r²SCAN on HSE06 geometries gives a substitutional copper impurity ($\mathrm{Cu_{C}}$) in cubic C (Fd-3m) (charge -1, spin 1, about C2v symmetry, nucleus: C with 4 C at 1.53 to 1.55 Å, 3.86 Å from the atom with the most spin, mean of 4 alike) (remark: in a test radical the isotropic part was over 25% off the all-electron value) a ¹³C isotropic hyperfine parameter a$_{iso}$ of 9.40 MHz and a b(¹³C) (where A∥ = a + 2b) of 1.21 MHz.

HSE06 hybrid DFT predicts that the fluorine–vacancy complex ($\mathrm{F_{C}}$–$\mathrm{V_{C}}$) in 4H-SiC (4H polytype, charge +2, spin 1/2, on the quasi-cubic site of C and the quasi-cubic site of C, about C1 symmetry, nucleus: C with 4 Si at 1.87 to 1.89 Å, 1.87 Å from the atom with the most spin) has a ¹³C isotropic hyperfine parameter a$_{iso}$ of 26.5 MHz, a b(¹³C) (where A∥ = a + 2b) of 5.47 MHz, an integrated spin magnetization in the atom's Voronoi volume of 0.056 electrons, a s contribution to the site's PAW-sphere spin magnetisation of 0.004 electrons and a N$_p$↑ − N$_p$↓ in the atom's PAW sphere of 0.027 electrons.